Formula & Symmetry & System & Theory & Remark & Result \\
\hline
h-Al$_{2}$Ti & - & under uniaxial strain of +2.25% in the [001] direction & PBE & - & lowest optical phonon frequency at Γ (imaginary shown as negative) 218.4 1/cm \\
Nb$_{6}$ZrN$_{7}$ & R-3m & - & PET-OMat-S (machine-learned potential) & - & lowest optical phonon frequency at Γ (imaginary shown as negative) 71.99 1/cm \\
ZnIrTh & P-62m & - & MACE-MPA-0 (machine-learned potential) & - & lowest optical phonon frequency at Γ (imaginary shown as negative) 66.45 1/cm \\
PtSe$_{2}$ & - & two-dimensional structure & CHGNet 0.3.0 (machine-learned potential) & - & lowest optical phonon frequency at Γ (imaginary shown as negative) 99.62 1/cm \\
Si$_{2}$SnGeO$_{8}$ & Cmm2 & - & MACE-MPA-0 (machine-learned potential) & - & lowest optical phonon frequency at Γ (imaginary shown as negative) 177.2 1/cm \\
AgCuCl2 & P3m1 & at 4 GPa & PBE+D4 & doubtful: it relaxed to a cell whose proportions differ from the given one's by over 8% & lowest optical phonon frequency at Γ (imaginary shown as negative) 43.56 1/cm \\
Ga2PAs & R3m & on the lattice of In2PAs & PBE & - & lowest optical phonon frequency at Γ (imaginary shown as negative) 73.28 1/cm \\
ceria (CeO$_{2}$) & - & - & PBEsol & - & lowest optical phonon frequency at Γ (imaginary shown as negative) 279.8 1/cm \\
AuCrS₂ & P3̄m1, trigonal & - & PET-OMat-S (machine-learned potential) & - & lowest optical phonon frequency at Γ (imaginary shown as negative) -53.90 1/cm \\
tetragonal ZrOS & - & under uniaxial strain of -1% in the [110] direction & PBEsol & - & lowest optical phonon frequency at Γ (imaginary shown as negative) 169.0 1/cm \\
WGeSi & I4mm & biaxial ε$_{∥}$ = +0.75%, (001) plane & SevenNet-l3i5 (machine-learned potential) & - & lowest optical phonon frequency at Γ (imaginary shown as negative) 151.2 1/cm \\
Rh2S3 & R-3c & at 3 GPa & MACE-MPA-0 (machine-learned potential) & - & lowest optical phonon frequency at Γ (imaginary shown as negative) 95.68 1/cm \\
CrMnC$_{2}$ & Amm2 & - & PET-OMat-S (machine-learned potential) & - & lowest optical phonon frequency at Γ (imaginary shown as negative) 199.7 1/cm \\
ordered Hg$_{0.25}$Zn$_{0.75}$S & P3m1 & - & PBEsol & - & lowest optical phonon frequency at Γ (imaginary shown as negative) 29.67 1/cm \\
LiBeP & P4/nmm & +0.5% biaxial strain in the (001) plane & PBE & - & lowest optical phonon frequency at Γ (imaginary shown as negative) 191.2 1/cm; average high-frequency dielectric constant 8.281; n$_{avg}$ (long-wavelength limit, mean over directions) 2.878 \\
CrMoN2 & P4/mmm & - & MACE-MPA-0 (machine-learned potential) & - & lowest optical phonon frequency at Γ (imaginary shown as negative) -167.2 1/cm \\
ordered InP$_{0.5}$As$_{0.5}$ & R3m & - & PBE+D3(BJ) & - & lowest optical phonon frequency at Γ (imaginary shown as negative) 44.77 1/cm \\
BiAgO$_{2}$ & P4mm & fixed AuBiO$_{2}$ cell & PBE & - & lowest optical phonon frequency at Γ (imaginary shown as negative) 85.47 1/cm \\
ordered Mg$_{0.5}$Zn$_{0.5}$O & P4/mmm & biaxial ε$_{∥}$ = +1.5%, (001) plane & PBEsol & - & lowest optical phonon frequency at Γ (imaginary shown as negative) 172.9 1/cm; average high-frequency dielectric constant 4.324; n$_{avg}$ (long-wavelength limit, mean over directions) 2.079; birefringence n$_{∥}$ − n$_{⊥}$ relative to the optic axis -0.012 \\
AlScLu$_{2}$O$_{6}$ & P4/mmm & - & SevenNet-0 (machine-learned potential) & - & lowest optical phonon frequency at Γ (imaginary shown as negative) -262.1 1/cm \\
SnHfS2Se2 & P2/m & - & PBE+D3(BJ) & - & lowest optical phonon frequency at Γ (imaginary shown as negative) 40.46 1/cm \\
ordered In$_{0.75}$Ga$_{0.25}$Se & I-42m & fixed In$_{3}$GaTe$_{4}$ cell & MACE-MPA-0 (machine-learned potential) & - & lowest optical phonon frequency at Γ (imaginary shown as negative) -38.99 1/cm \\
Pb$_{3}$BrI$_{5}$ & P3m1 & - & LDA & - & lowest optical phonon frequency at Γ (imaginary shown as negative) 14.20 1/cm \\
WO$_{3}$ & Cmcm & under uniaxial strain of -2% in the [100] direction & r²SCAN & - & lowest optical phonon frequency at Γ (imaginary shown as negative) -44.50 1/cm \\